Computed values

compound	case	functional	remark	transition-state energy relative to that on the clean surface, both referenced to the gas phase [eV]
the reaction SiH3N(CH3)2* → N(CH3)2* + SiH3* on Ru/Si-terminated CsCl-type RuSi(110) precovered with 12.3 O per nm²	0.97 nm² cell	RPBE//rev-vdW-DF2	the surface itself rearranges; counts from the reactant's rearranged layer; the top may be too high, as its layer is in a higher form than the reactant's; the search may have missed a lower arrangement of the layer; may include a further rebuilding of the surface; it binds differently on the clean surface	2.71
Mo(CH2CHCHCH2)3* dissociation to Mo(CH2CHCHCH2)2(CH2CHCCH2)* + H* on CO/Mo(110) with 9.1 CO species/nm²	1.75 nm² cell	optB88-vdW//rev-vdW-DF2	the same calculation in rev-vdW-DF2 missed its lab check on clean surfaces' barriers; it binds differently on the clean surface	5.40
H loss from adsorbed H2O to give OH* and H* on Ru(10-15) after preadsorption of 1.8 C5H5 per nm²	1.69 nm² cell	rev-vdW-DF2	this method missed its lab check on clean surfaces' barriers; the clean surface's cell may differ in width	0.27
reaction MoH2Cp2* → MoH2(cyclo[CCHCHCHCH])(Cp)* + H* on Si-terminated tetragonal MoSi2(112) precovered with 4.8 CH3 per nm²	1.65 nm² cell	r2SCAN+rVV10//rev-vdW-DF2	the same calculation in rev-vdW-DF2 missed its lab check on clean surfaces' barriers; it binds differently on the clean surface	1.26
reaction chd* → cyclo[CH2CHCHCHCHCH]* + H* on Rh(111) precovered with 1.9 (MeCp) per nm²	1.57 nm² cell, chd: 1,3-cyclohexadiene	RPBE//rev-vdW-DF2	the saddle is mainly another motion than the bond's breaking; the clean surface's cell may differ in width; the clean surface's value is doubtful	0.73
the reaction SiH* → H* + Si* on Si-terminated Mo3Si(110) precovered with 14.8 Si per nm²	1.35 nm² cell	r2SCAN+rVV10//rev-vdW-DF2	the same calculation in rev-vdW-DF2 missed its lab check on clean surfaces' barriers; the layer has a lower arrangement that the search missed	1.10
reaction IrCp(CO)2* → Ir(cyclo[CCHCHCHCH])(CO)2* + H* on Ir(111) precovered with 7.4 O per nm²	1.61 nm² cell	optB88-vdW//rev-vdW-DF2	the same calculation in rev-vdW-DF2 missed its lab check on clean surfaces' barriers; the barrier may be far too high, as the path may not begin at the reactant's lowest pose; it binds differently on the clean surface	2.08
reaction Ni(iPr-amd)2* → Ni(CH3CH(CH2)NC(CH3)NCH(CH3)CH3)(iPr-amd)* + H* on Al/Ni-terminated NiAl(110) precovered with 4.9 C2H5 per nm²	1.64 nm² cell, iPr-amd: N,N'-diisopropylacetamidinate	optB88-vdW//rev-vdW-DF2	the same calculation in rev-vdW-DF2 missed its lab check on clean surfaces' barriers; the barrier may be too high, as the path starts above the reactants' lowest state; the clean surface was searched harder than the layer; it binds differently on the clean surface	2.24
reaction Ni(CH2CHCH2)(Cp)* → Ni(CH2CCH2)(Cp)* + H* on Ni-terminated δ-Ni2Si(100) (axes b < a < c) precovered with 5.7 CH3 per nm²	1.05 nm² cell	rev-vdW-DF2	this method missed its lab check on clean surfaces' barriers; the layer rearranges into a higher form than its reference, and a lower one may exist; it binds differently on the clean surface	1.93
reaction Co(CH2CHCH2)(CO)3* → Co(CH2CHCH2)(CO)2* + CO* on Co/Si-terminated CoSi(100) precovered with 2.6 CH2CHCH2 per nm²	1.56 nm² cell	r2SCAN+rVV10//rev-vdW-DF2	the same calculation in rev-vdW-DF2 missed its lab check on clean surfaces' barriers; the barrier may be too high, as the path starts above the reactants' lowest state; the slab's lower magnetic state isn't used; the clean surface's value is doubtful	1.04
reaction Cu(dmap)2* → Cu(CH3N(CH3)CH2CH(CH2)O)(dmap)* + H* on Al-terminated θ-CuAl2(001) precovered with 21.9 Cu per nm²	1.83 nm² cell, dmap: 1-dimethylamino-2-propoxide	rev-vdW-DF2	this method missed its lab check on clean surfaces' barriers; the layer has a lower arrangement that the search missed; the surface itself rearranges; the layer is metastable; the clean surface was searched harder than the layer	0.57
the reaction Si3H8* → SiH3SiH2SiH2* + H* on Si-terminated CoSi2(111) precovered with 3.4 (EtCp) per nm²	1.49 nm² cell	RPBE//rev-vdW-DF2	the layer has a lower arrangement that the search missed; the barrier may be too high, as the path starts above the reactants' lowest state; the clean surface's cell may differ in width; the clean surface's value is doubtful	2.13
elementary step SiH3Cl* → SiH2Cl* + H* on the Si termination of TaSi2(10-12) at 7.9 nm⁻² Br precoverage	1.53 nm² cell	r2SCAN+rVV10//rev-vdW-DF2	the same calculation in rev-vdW-DF2 missed its lab check on clean surfaces' barriers; the layer has a lower arrangement that the search missed; the surface itself rearranges; may include a further rebuilding of the surface; it binds differently on the clean surface	1.81
the reaction Si3H8* + Br* → SiH3SiH2SiH2* + HBr* on Si-terminated NbSi2(10-12) precovered with 6.5 Br per nm²	1.53 nm² cell	optB88-vdW//rev-vdW-DF2	the same calculation in rev-vdW-DF2 missed its lab check on clean surfaces' barriers; the surface itself rearranges; the layer rearranges into a higher form than its reference, and a lower one may exist; only an estimate, as no saddle converged; it binds differently on the clean surface; the clean surface's value is doubtful	2.01